Computed values

When Fe on the Nb site in Mo1 Nb1 Se3 Te1 [No. 156] (site fraction 1/4) is calculated with LAK, the density of states within about 0.4 eV of the Fermi level is 0.223 states/eV per atom. When Sb on the Te site (next to 3 Pt) in Hf1 Pt1 Se2 Te2 [No. 156] (site fraction 1/8) is calculated with r2SCAN+D3(BJ)-ATM, the density of states within about 0.4 eV of the Fermi level is 0.250 states/eV per atom. We ran revPBE on C3 Mo1 Si2 [No. 156] and found that its density of states within about 0.4 eV of the Fermi level is 0.277 states/eV per atom. We ran DFT (PBE) on Fe on the Co site in cobalt(II) telluride [No. 194] (Fe doping level: 25%) (remark: doubtful: the average over energy may be far from the value at the Fermi level itself, and can even change the other way) and found that its density of states within about 0.4 eV of the Fermi level is 0.896 states/eV per atom. When a neutral Cr-site vacancy in Al1 C1 Cr1 Mo1 [No. 186] (32 atoms per supercell) is calculated with DFT (PBEsol), the density of states within about 0.4 eV of the Fermi level is 0.651 states/eV per atom. When HfPt2Se6 [P-3m1] is calculated with DFT (PBE), the density of states within about 0.4 eV of the Fermi level is 0.162 states/eV per atom. We ran DFT (PBEsol) on Cr2 O4 V1 [No. 227] and found that its density of states within about 0.4 eV of the Fermi level is 0.523 states/eV per atom, its spin polarisation near the Fermi level is 48.15 % and its largest spin moment on one atom is 3.009 μB. When C1 V1 W1 [No. 156] is calculated with DFT (PBEsol), the density of states within about 0.4 eV of the Fermi level is 0.456 states/eV per atom. We ran r2SCAN meta-GGA on B2 RuGa [Pm-3m] and found that its density of states within about 0.4 eV of the Fermi level is 0.739 states/eV per atom. We ran DFT-LDA on Se substituting for S (next to 2 Cd, 1 Co and 1 Sb) in CoCdSb2S2 [Pm] (1 in 8) and found that its density of states within about 0.4 eV of the Fermi level is 0.364 states/eV per atom. We ran DFT (PBE) on Ag1 Cu1 Sc2 [No. 225] and found that its density of states within about 0.4 eV of the Fermi level is 0.910 states/eV per atom, its shear modulus (Hill average) is 33.87 GPa, its Young's modulus (Hill average) is 89.81 GPa, its highest zone-centre vibration of the computed cell is 215.0 cm⁻¹, its Drude plasma energy (mean over directions) is 4.812 eV and its resistivity times mean free path, ρλ (mean over directions) is 10.57 10⁻¹⁶ Ω m². We ran r2SCAN meta-GGA on Cu substituting for Si (next to 5 Si, 3 Ti and 2 V) in Ti2V2GeSi7 [C2] (14.3% Cu) and found that its density of states within about 0.4 eV of the Fermi level is 0.487 states/eV per atom.